DFT results

r²SCAN+SOC gives Ga1 Y3 Zn2 (P-3m1, #164) (+1.6% (0001) biaxial strain) a mean atomic volume of 23.3 Å³ per atom.
DFT (r2SCAN) predicts that As2 K1 Tl1 Zn2 (P-3m1, #164) has a mean atomic volume of 25.9 Å³ per atom.
hybrid DFT (HSE06) gives Cs3 K1 O6 Rb2 (Imm2, #44) (+1.2% (001) biaxial strain) a mean atomic volume of 24.9 Å³ per atom.
DFT (r2SCAN) predicts that Ba1 H1 S2 V1 (P4/mmm, #123) has a mean atomic volume of 19.1 Å³ per atom.
DFT (PBEsol) predicts that B2 Mg1 Ni2 (I4/mmm, #139) has a mean atomic volume of 9.7 Å³ per atom.
DFT (PBEsol) predicts that Co3 Fe2 Mn3 (Pmm2, #25) (remark: doubtful) has a mean atomic volume of 10.1 Å³ per atom.
PET-OMat-S (machine-learned potential) predicts that WNi4Ag3 (I4/mmm) has a mean atomic volume of 13.9 Å³ per atom.
r²SCAN+rVV10 gives CuFeBr2I2 (P1) (-2% biaxial strain in the (010) plane) a mean atomic volume of 30.6 Å³ per atom.
DFT (PBEsol) gives Zr2Zn3Al3 (Pmmm) (-1.5% biaxial strain in the (100) plane) a mean atomic volume of 16.0 Å³ per atom.
rev-vdW-DF2 predicts that Hf1 In1 Zr4 (Cmmm, #65) has a mean atomic volume of 22.5 Å³ per atom.
DFT (PBEsol) gives Ag7Cu (R-3m) (-3% biaxial strain in the (0001) plane) a mean atomic volume of 15.5 Å³ per atom.
DFT (r2SCAN) gives Cr2 Cu3 Ge1 (P63/mmc, #194) (remark: not the ground state) a mean atomic volume of 13.7 Å³ per atom.